DFT results

| crystal | space group | system | functional | remark | result | observed |
|---|---|---|---|---|---|---|
| WC-type NV | - | - | DFT-LDA | - | DOS near E_F (about ±0.4 eV) 0.242 states/eV per atom | - |
| Ba₂Cl₂MgS₂ | No. 139 | - | r²SCAN | doubtful: two programs disagree under PBEsol | Δn (n_e − n_o) -0.058 | - |
| Au-Cu compound Au₃Cu₅ | No. 65 | P = 9 GPa | BEEF-vdW | - | DOS near E_F (about ±0.2 eV) 0.293 states/eV per atom | - |
| Sc-Au-Ga compound Sc₄AuGa₃ | No. 123 | - | GGA-PBEsol | without LO-TO splitting | highest optical phonon frequency at Γ 269 cm⁻¹ | - |
| AsBiNbTa | No. 25 | - | HSE | - | V/N 19.9 A^3/atom | - |
| Br₂GeI | No. 12 | - | PET-OMat-S+D3(BJ) (machine-learned potential) | - | E_f -0.76 eV atom⁻¹ | - |
| YPb | Cmcm | - | GGA-PBEsol | - | minimum optical phonon frequency ω_min at the Γ point (imaginary modes negative) 43.42 cm⁻¹ | - |
| Mg₃Al₂O₆ (magnesium aluminum oxide) | No. 160 | - | r²SCAN | - | E_f -2.99 eV atom⁻¹ | - |
| ordered MgScMo₀.₅W₀.₅O₄ | No. 12 | ε_[010] = +0.75%, uniaxial | GGA-PBEsol | not the ground state | minimum optical phonon frequency ω_min at the Γ point (imaginary modes negative) -359.7 cm⁻¹ | - |
| As₃Ga₂In₅Sb₄ | No. 160 | - | r²SCAN | - | minimum optical phonon frequency ω_min at the Γ point (imaginary modes negative) 23.16 cm⁻¹; directionally averaged lattice thermal conductivity κ_L at 300 K 7.903 W/(m·K); phonon thermal conductivity κ_ph in the plane normal to c at 300 K 8.643 W/(m·K); isotopically pure lattice thermal conductivity κ_pure at 300 K, averaged over x, y and z 7.937 W/(m·K) | - |
| TiSe (titanium selenide) | No. 194 | ε_[0001] = +1%, uniaxial | GGA-PBEsol | without LO-TO splitting | highest optical phonon frequency at Γ 268 cm⁻¹ | - |
| ordered LaI₂.₅Br₀.₅ | No. 38 | - | SevenNet-l3i5+D3(BJ) (machine-learned potential) | - | V/N 36.9 A^3/atom | - |
| InSSb₃Se₄Te | No. 8 | - | HSE06+D3(BJ) | - | computed band-gap energy 0.78 eV | - |
| NbPt2 | I4/mmm | - | GGA-PBEsol | - | B_0 263 GPa | - |
| ordered Ga₀.₄Sc₀.₆N | No. 160 | - | MACE-MPA-0 (machine-learned potential) | - | V/N 13.5 A^3/atom | - |
| B4Al2PSb5 | P3m1 | - | GGA-PBEsol | - | B_0 87 GPa | - |
| Pt₂SSe₅Ta | No. 156 | - | rVV10 | - | V/N 22.2 A^3/atom | - |
| Al₂As₂InP | No. 119 | - | GFN1-xTB (tight binding) | - | elastic tensor component C44 14.28 GPa; Poisson's ratio (Voigt–Reuss–Hill average) 0.378; empirically estimated Vickers hardness 2.608 GPa; polycrystalline P-wave velocity 4.594 km s⁻¹; aggregate shear-wave velocity V_S 2.038 km s⁻¹; Debye temperature Θ_D from the average sound velocity 239.8 K | - |
| beta1-Ni₃Si | - | - | r2SCAN+rVV10 | - | computed band-gap energy 0.00 eV | band gap = 0 eV (metallic, no gap) |
| Ba₂CoCu₂O₂S₂ | No. 139 | P = 6 GPa | PET-OMat-S (machine-learned potential) | doubtful: it relaxed to a cell whose proportions differ from the given one's by over 8%; without LO-TO splitting | highest optical phonon frequency at Γ 477 cm⁻¹ | - |
| stannite-type CdCu₂GeTe₄ | - | with the lattice vectors of Cu₂ZnGeTe₄ | PET-OMat-S+D3(BJ) (machine-learned potential) | - | minimum optical phonon frequency ω_min at the Γ point (imaginary modes negative) 17.77 cm⁻¹ | - |
| Li3TaSSe3 | R3m | - | r²SCAN | - | unit-cell edge length a 8.671 angstrom; unit cell dimension c 11.06 angstrom; density 3.256 g/cc; ⟨d_NN⟩ 2.401 angstrom; average distance d_avg from Li to the 4 nearest atoms 2.603 angstrom | - |
| Zr-Zn compound Zr₂Zn | No. 139 | - | optB88-vdW | - | V/N 20.5 A^3/atom | - |
| ordered Cd₀.₂₅Hg₀.₂₅Zn₀.₅Se | No. 156 | - | r2SCAN+D3(BJ)+SOC | - | hole effective mass (harmonic mean over directions) 0.185 m_e | - |